Calculated properties

AuSi4Sb2 (space group No. 12) (+2% isotropic strain within the (001) plane) was studied in r²SCAN, where its density of states within about 0.2 eV of the Fermi energy equals 0.345 states/eV per atom, its E(ε) − E(0) equals 7.881 meV/atom and its half-trace of the in-plane stress tensor (compression negative) equals 2.745 GPa.
Pt3Ir4 (space group No. 44) was studied in PBEsol, where its density of states within about 0.2 eV of the Fermi energy equals 1.282 states/eV per atom.
Nb7Co (space group Im-3m) was studied in r²SCAN, where its density of states within about 0.2 eV of the Fermi energy equals 1.005 states/eV per atom, its spin polarization P close to the Fermi level equals 5.02 % and its highest spin magnetic moment among all atomic sites equals 1.493 μ_B.
Within GAM, Ga2Co4Y2La (space group No. 12) (+0.75% uniaxial deformation along [001]) is found to have a density of states within about 0.2 eV of the Fermi energy of 1.050 states/eV per atom, a spin polarization P close to the Fermi level of -37.72 % and a highest spin magnetic moment among all atomic sites of 1.373 μ_B.
Within vdW-DF2, VWS3Se (space group R3m) (on the lattice of NbWS3Se) is found to have a density of states within about 0.2 eV of the Fermi energy of 0.261 states/eV per atom, a spin polarization P close to the Fermi level of -73.13 % and a highest spin magnetic moment among all atomic sites of 0.935 μ_B.
Within PBEsol, AlCu3S4 (space group No. 121) (remark: doubtful: the average over energy may be far from the value at the Fermi level itself, and can even change the other way) is found to have a density of states within about 0.2 eV of the Fermi energy of 0.670 states/eV per atom.
Within PBEsol, rock-salt YAs (space group Fm-3m) (on the lattice of NpAs) is found to have a density of states within about 0.2 eV of the Fermi energy of 0.118 states/eV per atom.
Within r2SCAN+D3(BJ), ZrHf2SeTe5 (space group No. 156) is found to have a density of states within about 0.2 eV of the Fermi energy of 0.177 states/eV per atom.
Within PBEsol, CaPt6B2 (space group P6/mmm) (at 3 GPa) is found to have a density of states within about 0.2 eV of the Fermi energy of 0.296 states/eV per atom.
Within r²SCAN, AlIn3As4 (space group No. 166) (remark: doubtful) is found to have a density of states within about 0.2 eV of the Fermi energy of 0.483 states/eV per atom.
Within MS-B86bl, AlBaBr6 (space group No. 225) (pressurized to 3 GPa) is found to have a density of states within about 0.2 eV of the Fermi energy of 1.201 states/eV per atom.
Mn2YbGe2 (space group No. 139) (-1.6% isotropic strain within the (001) plane) was studied in r²SCAN (remark: not the ground state; doubtful: two programs disagree under PBEsol), where its density of states within about 0.2 eV of the Fermi energy equals 0.434 states/eV per atom.
Al3CoRu2 (space group No. 123) was studied in LDA, where its density of states within about 0.2 eV of the Fermi energy equals 0.682 states/eV per atom.
Mo7Nb (space group No. 123) (+2.4% shear, axes [100] and [001]) was studied in r2SCAN-L, where its density of states within about 0.2 eV of the Fermi energy equals 0.547 states/eV per atom.
Within r²SCAN, SnCdO2 (space group No. 122) is found to have a density of states within about 0.2 eV of the Fermi energy of 0.122 states/eV per atom.
Within vdW-DF-cx, GaZn2AlNi3 (space group No. 12) (-1.6% isotropic strain within the (010) plane) is found to have a density of states within about 0.2 eV of the Fermi energy of 0.486 states/eV per atom.
Within r²SCAN, CrTi3Zr2 (space group No. 166) is found to have a density of states within about 0.2 eV of the Fermi energy of 1.049 states/eV per atom, a spin polarization P close to the Fermi level of -2.94 % and a highest spin magnetic moment among all atomic sites of 2.887 μ_B.
WHfB2 (space group No. 38) was studied in LDA, where its density of states within about 0.2 eV of the Fermi energy equals 0.178 states/eV per atom.
MoMn2S2Se4 (space group No. 156) was studied in r2SCAN+rVV10, where its density of states within about 0.2 eV of the Fermi energy equals 0.216 states/eV per atom, its spin polarization P close to the Fermi level equals 96.61 % and its highest spin magnetic moment among all atomic sites equals 3.411 μ_B.
Nb3Si2 (space group No. 127) was studied in PBEsol, where its density of states within about 0.2 eV of the Fermi energy equals 0.699 states/eV per atom, its G_Hill equals 119.6 GPa, its E_VRH equals 300.6 GPa, its C11 equals 364.4 GPa, its C12 equals 141.2 GPa and its C13 equals 135.8 GPa.
Within AM05, MnCoB2 (space group Pmc21) (remark: doubtful: the average over energy may be far from the value at the Fermi level itself, and can even change the other way) is found to have a density of states within about 0.2 eV of the Fermi energy of 0.650 states/eV per atom.
Within optB88-vdW, Cu2MgO3 (space group No. 65) is found to have a density of states within about 0.2 eV of the Fermi energy of 0.368 states/eV per atom.
SnPdGd (space group No. 189) (lattice parameters set to GdPdAl values) was studied in PBEsol, where its density of states within about 0.2 eV of the Fermi energy equals 0.340 states/eV per atom, its spin polarization P close to the Fermi level equals 6.58 %, its G_Hill equals 62.85 GPa, its E_VRH equals 165.7 GPa, its C11 equals 234.7 GPa and its C12 equals 104.7 GPa.
ZnMoO2 (space group No. 166) was studied in mBEEF, where its density of states within about 0.2 eV of the Fermi energy equals 0.431 states/eV per atom and its average band velocity magnitude at EF equals 5.727 10⁵ m/s.
Within PBEsol, Sn3CuBa (space group No. 107) (lattice parameters set to BaPdSn3 values) is found to have a density of states within about 0.2 eV of the Fermi energy of 0.268 states/eV per atom.
GaVSe2 (space group No. 166) was studied in revTPSS, where its density of states within about 0.2 eV of the Fermi energy equals 0.576 states/eV per atom and its average band velocity magnitude at EF equals 4.194 10⁵ m/s.
Within PBEsol, CuCdGe2As4 (space group I-4) (+2.4% biaxial strain in the (001) plane, other dimensions held) (remark: doubtful: the average over energy may be far from the value at the Fermi level itself, and can even change the other way) is found to have a density of states within about 0.2 eV of the Fermi energy of 0.474 states/eV per atom.
Within HSE06, Ga2Hf3 (space group No. 127) (+2% isotropic strain within the (001) plane) is found to have a density of states within about 0.2 eV of the Fermi energy of 0.748 states/eV per atom and a half-trace of the in-plane stress tensor (compression negative) of 0.511 GPa.
Within BEEF-vdW, CdPtIr5La2 (space group No. 8) (pressurized to 10 GPa) is found to have a density of states within about 0.2 eV of the Fermi energy of 0.908 states/eV per atom.
Fe6BSi2 (space group No. 189) (+3% isotropic strain within the (0001) plane) was studied in WC, where its density of states within about 0.2 eV of the Fermi energy equals 0.646 states/eV per atom, its spin polarization P close to the Fermi level equals -38.40 % and its highest spin magnetic moment among all atomic sites equals 2.104 μ_B.
Within PBEsol+SOC, CrCl3 (space group No. 221) (remark: not the ground state) is found to have a density of states within about 0.2 eV of the Fermi energy of 1.215 states/eV per atom, a highest spin magnetic moment among all atomic sites of 2.830 μ_B and a magnitude of the largest atomic orbital magnetic moment of 0.082 μ_B. Measurements on CrCl3 (vacancy-ordered CdCl2 type) find an ordered moment of 3 μB (for Cr).
Hg8Ni (space group No. 139) was studied in SG4, where its density of states within about 0.2 eV of the Fermi energy equals 0.504 states/eV per atom.